Calculated properties

Si₃₂P₄O₇₄ supercell representing PSG with Si/P = 8, reaction P=O + HCl → P(Cl)-OH of one molecule with one P=O bond, bond length 1.45 Å, P=O site chosen for a low transition state and low product, attacked atom P (4 O), double-bond atom O (1 P) by PBE0-D3(BJ) on r2SCAN+rVV10 geometries (remark: not checked against measurements; the glass is a bond-switching model) → reactant complex energy with respect to the isolated molecule and the empty glass 0.92 eV